{"formula": "Pt6AgIn", "sg": "P4/mmm", "case": "+2% biaxial strain in the (110) plane, other dimensions held", "xc": "MACE-MPA-0 (machine-learned potential)", "energy relative to the unstrained structure [meV atom⁻¹]": 15.32, "mean in-plane stress σ∥ (positive = tensile) [GPa]": 7.177}
{"formula": "Al10CoMo", "sg": "#148", "case": "+1.6% equibiaxial strain in (0001)", "xc": "EAM (force field)", "remark": "doubtful: it relaxed to a cell whose proportions differ from the given one's by over 8%", "energy relative to the unstrained structure [meV atom⁻¹]": 3.653, "mean in-plane stress σ∥ (positive = tensile) [GPa]": 2.124}
{"formula": "Ga2MgGeN4", "sg": "#82", "case": "+3% equibiaxial strain in (110)", "xc": "PET-MAD-S 1.6 (machine-learned potential)", "energy relative to the unstrained structure [meV atom⁻¹]": 24.70, "mean in-plane stress σ∥ (positive = tensile) [GPa]": 10.94}
{"formula": "Al2AsSb", "sg": "#21", "case": "ε_[100] = -3%, uniaxial", "xc": "GGA-PBEsol", "energy relative to the unstrained structure [meV atom⁻¹]": 4.323, "uniaxial stress (+ tensile, − compressive) [GPa]": -1.699}